At the LDA level, the neutral Va_{O} defect (next to 1 Nb and 1 Ta) in Sr2TaNbO6 [P4/mmm] (30-atom supercell) shows a density of states within about 0.4 eV of the Fermi level of 0.246 states/eV per atom.
At the r2SCAN level, the neutral In_{La} defect in LaYInGa [P4mm] (32-atom supercell) shows a density of states within about 0.4 eV of the Fermi level of 0.569 states/eV per atom.
According to HSE12s, a neutral H interstitial in Hf2Ge [P-62m] (27-atom cell) has a density of states within about 0.4 eV of the Fermi level of 0.310 states/eV per atom.
At the PBEsol level, Mg6ZnGa [Amm2] shows a density of states within about 0.4 eV of the Fermi level of 0.359 states/eV per atom.
At the PBEsol+SOC level, YbIn [Pm-3m] shows a density of states within about 0.4 eV of the Fermi level of 0.455 states/eV per atom.
At the r2SCAN level, Cu substituting for Si in Pt2Si [I4/mmm] (1 in 8) (remark: doubtful: the cell's symmetry or starting geometry may have kept it from a lower structure) shows a density of states within about 0.4 eV of the Fermi level of 0.258 states/eV per atom.
According to HSE06, the Cd_{Mg} defect in Mg2LaZn3 [P6/mmm] (1 out of 12) has a density of states within about 0.4 eV of the Fermi level of 0.351 states/eV per atom.
At the PBEsol level, anti-Th3P4-type Gd4Sb3 shows a density of states within about 0.4 eV of the Fermi level of 3.054 states/eV per atom, a spin polarisation near the Fermi level of -76.14 % and a largest spin moment on one atom of 7.239 μB.
At the HSE12s level, the neutral Va_{Co} defect in NbIrCo2 [P4/mmm] (32-atom supercell) shows a density of states within about 0.4 eV of the Fermi level of 0.283 states/eV per atom.
At the MS2 level, TiMoS4 [P-6m2] (remark: doubtful: the average over energy may be far from the value at the Fermi level itself, and can even change the other way) shows a density of states within about 0.4 eV of the Fermi level of 0.253 states/eV per atom.
At the r2SCAN+rVV10 level, MgMnPd14 [P4/mmm] shows a density of states within about 0.4 eV of the Fermi level of 1.042 states/eV per atom, a spin polarisation near the Fermi level of -14.39 % and a largest spin moment on one atom of 4.274 μB.
At the PBEsol level, the Te_{S} defect in NiAs-type niobium(II) sulfide (1 out of 18) shows a density of states within about 0.4 eV of the Fermi level of 0.618 states/eV per atom.
According to SG4, the neutral O_{i} defect in Mg8In [I4/mmm] (27-atom supercell) has a density of states within about 0.4 eV of the Fermi level of 0.410 states/eV per atom.
According to r2SCAN, the Zn_{Pd} defect in PdCu5 [Cmmm] (25% Zn doping) has a density of states within about 0.4 eV of the Fermi level of 0.285 states/eV per atom.
According to MS0, the neutral Va_{Nb} defect in NbPtGe [P-6m2] (36-atom supercell) has a density of states within about 0.4 eV of the Fermi level of 0.555 states/eV per atom.
According to r2SCAN, ZrRuSi [Cc] has a density of states within about 0.4 eV of the Fermi level of 0.377 states/eV per atom.
According to optB86b-vdW, the neutral Ni_{i} defect in Ca2Pd3NiAs4 [P-4m2] (30-atom supercell) has a density of states within about 0.4 eV of the Fermi level of 0.492 states/eV per atom.
According to v2-sregTM, ordered Si1.5Ge0.5C [Pmn21] has a density of states within about 0.4 eV of the Fermi level of 0.111 states/eV per atom.
At the r2SCAN level, the Sn_{Sb} defect in CoNi2Sb [P4/mmm] (25% Sn doping) shows a density of states within about 0.4 eV of the Fermi level of 0.881 states/eV per atom.
At the M11-L level, Hf2TiSi2 [C2/m] shows a density of states within about 0.4 eV of the Fermi level of 0.593 states/eV per atom.
According to PBEsol, the Cl_{B} defect in Ta3B2 [P4/mbm] (1 out of 12) has a density of states within about 0.4 eV of the Fermi level of 0.260 states/eV per atom.
According to optB88-vdW, the neutral Va_{Au} defect (4-fold site) in Ca2Au3InAl4 [P-4m2] (30-atom supercell) has a density of states within about 0.4 eV of the Fermi level of 0.439 states/eV per atom.
According to r2SCAN, a 2D sheet of Cr2Te2BrI has a density of states within about 0.4 eV of the Fermi level of 0.175 states/eV per atom, a spin polarisation near the Fermi level of 66.95 % and a largest spin moment on one atom of 3.264 μB.
At the HSE06 level, MgPtIn [F-43m] shows a density of states within about 0.4 eV of the Fermi level of 0.374 states/eV per atom.